S3 W1 [P4/nmm, no. 129] | GFN1-xTB (tight binding) (remark: doubtful: it relaxed to a cell whose proportions differ from the given one's by over 8%) | volume 26.8 Å3/atom